Calculated properties

Formula, Functional, Remark, Thermodynamic threshold energy at 0 K [eV]
the gas-phase dissociative electron attachment e⁻ + TaH2Cl2 → TaH2Cl⁻ + Cl, r2SCAN-D4//ωB97X-D3(BJ), not checked against measurements; a ground state's spin is unsure, 3.99